Computed values

Formula; Space group; System; Method; Remark; Result
the aqueous equilibrium [In(H2O)6]³⁺ + C3H4N2 ⇌ [In(C3H4N2)(H2O)5]³⁺ + H2O; -; ligand, in any protonation state: pyrazole; r2SCAN-D4/SMD//B3LYP-D4 with no outer waters; "the same calculation in ωB97M-V/SMD missed its lab check; the method's mean absolute error on like measurements is 8.8 log units; a structure keeps a stray imaginary mode"; log₁₀ K_bind (25 °C) 2.7
a-In2O3; -; "In atom (bonded to 5 O; 3.22 Å from the defect) at interstitial H (charge -1; as a hydroxyl; nearest metals In at 2.6 Å, In at 2.6 Å, In at 2.8 Å, In at 2.9 Å and In at 3.0 Å)"; LAK on r2SCAN geometries; "such values missed their lab check, which had only other elements; a learned potential made the glass; it may ionize in a larger cell; metals trap two of the electrons, and in HSE06 such forms are almost never as stable as charge +1; includes a lasting rearrangement of the glass"; ¹¹⁵In quadrupolar coupling constant C_Q 284 MHz
SiCl2SiCl3(ads) on TaSi2(10-12) with Si termination; -; -; rev-vdW-DF2; -; "net atoms-in-molecules (AIM) charge of the adsorbate -0.49 e; adsorption-induced work function shift Δφ for a surface area of 1.53 nm² per adsorbate 0.39 eV; highest unscaled harmonic adsorbate frequency ω_max 566 cm⁻¹"
AlH2F* -> AlH2* + F* on γ-TiAl(110) with Al termination; -; -; harmonic transition-state theory on optB88-vdW//rev-vdW-DF2; the same calculation in rev-vdW-DF2 missed its lab check on barriers; "log10(k_rev/s⁻¹) at 300 °C, per site at unit coverages 11.9; log10 of the reactive sticking coefficient at 300 °C 0.0"
clean Cu(111) single-crystal surface; -; ordered monolayer of the phosphonic acid C12H24F3O3P (R-PO(OH)2 → RPO3H* + ½ H2, R = 12,12,12-trifluorododecyl), 3.04 molecules per nm², 1 per cell; rev-vdW-DF2; -; "number of gauche defects in the chains 0 per cell; average number of molecule–surface bonds 2 per molecule; mean bond length between adsorbate O and surface Cu 2.02 angstrom"
amorphous InGaZnO4 surface with an OH density of 6.9 nm⁻²; -; "reaction O-BCl2* + H2O → O-BCl(OH)* + HCl (co-reactant's ligand exchange; following O-H* + BCl3 → O-BCl2* + HCl; the grafted B is bonded to one O and one OH of the surface), 1.16 nm² cell"; r2SCAN+rVV10; one patch of a glass that a learned potential made; "zero-point vibrational contribution to ΔE_ads in the pre-reaction state 0.12 eV; change in the reaction energy on including ZPE, for separated reactants going to separated products -0.02 eV"
amorphous Al2O3 with 7.2 OH per nm²; -; butylphosphonic acid adsorbed, 1.11 nm² cell, gas at 10 Pa; transition-state theory on HSE06-D3(BJ)//r2SCAN+rVV10; "not checked against measurements; one patch of a glass that a learned potential made; the slab has a lower form"; log10 of the equilibrium fractional coverage by the intact molecule at 250 °C, ignoring reactions 0.0
CoSi; P213, cubic; Ge randomly substituted for Si, 6.2 per 100 lattice sites, or 12% of the Si sites; r2SCAN on PBEsol geometries; -; density of states at the Fermi level 0.16 states/(eV atom)
Cu interstitial in a-ZrO2; -; charge +2, mean over cells' lowest sites; r2SCAN; "this method missed its lab check; a learned potential made the glass"; shortest Cu–X distance (X = any atom) 1.93 angstrom
solid Sn(C10H22Se2)Cl4 (C10H22Se2 has SMILES CCCC[Se]CC[Se]CCCC); -; molecular crystal, space group C2/c, 2 formula units per primitive cell; PBE0-D4//rev-vdW-DF2; the same calculation in rev-vdW-DF2 missed its lab check on differences between like compounds; "static sublimation energy without vibrational contributions 169.3 kJ mol⁻¹; molar enthalpy of sublimation at T = 298 K 165.0 kJ mol⁻¹; D4 term of the sublimation energy excluding zero-point and thermal effects 137.5 kJ mol⁻¹"
[Fe(C2H5N4)(OH)(H2O)4]3+ cation in aqueous media; -; "octahedral, sextet, ligand bound by 1 ring N, protonated at ring N ×2; ligand, in any protonation state: 3-amino-1,2,4-triazole"; B3LYP-D4/C-PCM with 12 explicit outer waters; -; "mean length of the bonds between Fe and the ligand's endocyclic N 2.164 angstrom; mean Fe–OH bond distance 1.900 angstrom; mean Fe–O(water) bond distance 2.070 angstrom; number of H-bonds donated by the solute to the outer waters 10; number of H-bonds accepted from outer-shell waters 2"
Os; P63/mmc, hexagonal; Cd_Os at the (0001) I2 stacking fault; r2SCAN; -; "net atomic charge of Cd from Bader analysis, site nearest the fault plane 0.39 e; shortest interatomic distance from Cd at the site adjacent to the fault plane (closest site) 2.788 angstrom; Bader charge on Cd in the bulk-like region far from the fault 0.39 e; shortest interatomic distance to Cd at a site far from the fault 2.748 angstrom; defect relaxation volume away from the fault, in the bulk-like region 4.1 Å³"